DFT results

Q: What does DFT (PBEsol) give for a (110)-oriented slab of AgZr<sub>2</sub>Hf (about 9 Å thick, with Nb for the outermost Zr)?
A: The density of states N(E) averaged over approximately E<sub>F</sub> ± 0.2 eV is 1.378 states/eV per atom.

Q: What does hybrid DFT (HSE06) give for the (001) surface of ScGdO<sub>3</sub> in P2<sub>1</sub>/m (12.0 Å film)?
A: The calculated VBM–CBM gap is 4.83 eV.

Task: estimate the DFT (r2SCAN) result for the (001) surface of Au<sub>2</sub>Ni in C2/m (6.7 Å film) (remark: doubtful: it includes the strain energy of another functional's geometry).
Answer: surface energy per unit area 1.02 J m-2

Q: What does hybrid DFT (HSE06) give for a neutral Hf-site vacancy in ordered Hf<sub>0.5</sub>Zr<sub>0.5</sub>O<sub>2</sub> in I4<sub>1</sub>md (24-atom cell)?
A: The calculated max. energy gap near E<sub>F</sub> is 2.445 eV, the calculated E<sub>LUMO</sub> − E<sub>HOMO</sub> is 2.301 eV, the net spin magnetisation per cell is 4 μ_B and the largest atomic spin magnetic moment is 0.839 μ_B.

Task: estimate the DFT-LDA result for substitutional Hf on the Zr site in Al<sub>6</sub>ZrSc<sub>2</sub> in P6/mmm (1 in 6).
Answer: density of states N(E) averaged over approximately E<sub>F</sub> ± 0.4 eV 0.384 states/eV per atom

Q: What does DFT (r2SCAN) give for Pd<sub>2</sub>K<sub>4</sub>Te<sub>3</sub>Se in Cm?
A: The m<sub>e</sub>* is 0.56 m0.

Task: estimate the hybrid DFT (HSE06) result for the (100) surface of HgBaAsF in P4/nmm (4.4 Å film) (remark: doubtful: it includes the strain energy of another functional's geometry).
Answer: surface energy per unit area 0.46 J m-2

Task: estimate the hybrid DFT (HSE06) result for the (100) surface of SnCuPt<sub>4</sub> in C2/m (4.4 Å film) (remark: doubtful: it includes the strain energy of another functional's geometry).
Answer: surface energy per unit area 1.40 J m-2

Task: estimate the DFT (PBEsol) result for substitutional Ga on the In site in InSr<sub>3</sub>O in Pm-3m (1 in 8).
Answer: density of states N(E) averaged over approximately E<sub>F</sub> ± 0.4 eV 0.668 states/eV per atom

Q: What does DFT (r2SCAN) give for a neutral O interstitial in CuSrTeO<sub>6</sub> in P312 (27-atom cell)?
A: The density of states N(E) averaged over approximately E<sub>F</sub> ± 0.4 eV is 0.193 states/eV per atom, the DOS spin polarization near E<sub>F</sub> is 54.35 %, the net spin magnetisation per cell is 2.996 μ_B and the largest atomic spin magnetic moment is 1.000 μ_B.

Q: What does DFT (r2SCAN) give for the (100) surface of Al<sub>2</sub>GaMn in I4/mmm (3.7 Å film) (remark: doubtful: the cell's symmetry or starting geometry may have kept it from a lower structure)?
A: The workfunction is 3.83 eV.

Task: estimate the hybrid DFT (HSE06) result for La2Pd6Sn in P-3m1.
Answer: density of states N(E) averaged over approximately E<sub>F</sub> ± 0.2 eV 0.485 states/eV per atom

Q: What does MACE-MPA-0 (machine-learned potential) give for the (100) surface of MgYSn2 in I4/mmm (6.8 Å film)?
A: The surface energy per unit area is 0.64 J m-2.

Q: What does r²SCAN+SOC give for a neutral Zn vacancy (site 4 of 4) in Ta3MoZn8 in P3m1 (36-atom cell, from the pure elements) (remark: doubtful: it includes the strain energy of another functional's geometry)?
A: The formation energy is 1.95 eV.

Q: What does r²SCAN+D3(BJ) give for Po<sub>3</sub>Bi<sub>2</sub> in R-3m?
A: The atomic volume is 36.7 Å³/atom.

Task: estimate the SevenNet-0 (machine-learned potential) result for the point defect V_In (q = 0) (site 5 of 6) in In₆GaAlP₈ in R3m (vs. pure elements, 48 atoms/cell).
Answer: formation energy 2.54 eV